Calculated properties

MACE-MPA-0 (machine-learned potential) run on Ru5Co3Ni2 in No. 38, ordered Amm2 structure with 30% unlike-atom pairs finished: energy measured from that of the Amm2 ordering with an unlike-pair fraction of 60% = 10.72 meV/atom